amorphous 4:2:3 indium-gallium-zinc oxide, In atom (with a share of the trapped electrons; neighbours O at 2.10, 2.15, 2.17 and 2.29 Å; nearest metal Zn at 3.18 Å; 3.62 Å from the defect) at interstitial H (charge -1; as a hydroxyl; nearest metals Zn at 2.3 Å, Zn at 2.5 Å, Zn at 2.7 Å, In at 2.7 Å and In at 2.8 Å) by r2SCAN (remark: such values missed their lab check, which had only other elements; a learned potential made the glass; it may ionize in a larger cell; metals trap two of the electrons, and in HSE06 such forms are almost never as stable as charge +1) => C_Q (e²qQ/h) of ¹¹⁵In 267 MHz, quadrupole asymmetry parameter η 0.51
a-InGaZnO4 (low density, 4.75 g/cc), In atom (bonded to 6 O at 2.05 to 2.33 Å), melt-quench model no. 1, without defects by HSE06 on r2SCAN geometries (remark: such values missed their lab check, which had only other elements; a learned potential made the glass) => C_Q (e²qQ/h) of ¹¹⁵In -250 MHz
a-InGaO (In:Ga = 3:1), In atom (bonded to 6 O at 2.13 to 2.22 Å), melt-quench model no. 4, without defects by HSE06 on r2SCAN geometries (remark: such values missed their lab check, which had only other elements; a learned potential made the glass) => C_Q (e²qQ/h) of ¹¹⁵In 77 MHz
amorphous 1:2:1 indium-gallium-zinc oxide, In atom (bonded to 5 O; 2.83 Å from the defect) at interstitial H (charge -1; as H on metal; nearest metals Ga at 1.5 Å, Ga at 2.7 Å, In at 2.8 Å, Ga at 3.0 Å and Ga at 3.0 Å) by r2SCAN (remark: such values missed their lab check, which had only other elements; a learned potential made the glass; usually not the lowest form at this charge; includes a lasting rearrangement of the glass) => C_Q (e²qQ/h) of ¹¹⁵In -234 MHz, quadrupole asymmetry parameter η 0.36
amorphous 2:1:1 indium-gallium-zinc oxide, In atom (bonded to 5 O at 2.06 to 2.47 Å), melt-quench model no. 1, without defects by r2SCAN (remark: such values missed their lab check, which had only other elements; a learned potential made the glass) => C_Q (e²qQ/h) of ¹¹⁵In 283 MHz, quadrupole asymmetry parameter η 0.27
amorphous In-Ga-Zn oxide (In:Ga:Zn = 10:1:1), In atom (bonded to 6 O; 2.50 Å from the defect) at an O vacancy holding two H (charge +2; as one H on metal and a hydroxyl; the missing O was bonded to 4 In; nearest metals In at 2.1 Å, In at 2.2 Å, In at 2.3 Å, In at 2.3 Å and In at 3.4 Å) by HSE06 on r2SCAN geometries (remark: such values missed their lab check, which had only other elements; a learned potential made the glass) => C_Q (e²qQ/h) of ¹¹⁵In -230 MHz
amorphous 1:1:4 indium-gallium-zinc oxide, In atom (bonded to 6 O; 2.79 Å from the defect) at interstitial H (charge +1; as a hydroxyl; nearest metals Zn at 2.5 Å, In at 2.6 Å, Ga at 2.7 Å, In at 2.8 Å and Zn at 2.9 Å) by r2SCAN (remark: such values missed their lab check, which had only other elements; a learned potential made the glass; the sign means little, as η is near 1) => C_Q (e²qQ/h) of ¹¹⁵In 159 MHz, quadrupole asymmetry parameter η 0.99
amorphous 3:1:1 indium-gallium-zinc oxide, In atom (bonded to 5 O; 3.92 Å from the defect) at interstitial H (charge -1; as H on metal; nearest metals In at 1.9 Å, In at 2.1 Å, In at 2.9 Å, In at 3.2 Å and In at 3.7 Å) by HSE06 on r2SCAN geometries (remark: such values missed their lab check, which had only other elements; a learned potential made the glass; usually not the lowest form at this charge; includes a lasting rearrangement of the glass) => C_Q (e²qQ/h) of ¹¹⁵In -178 MHz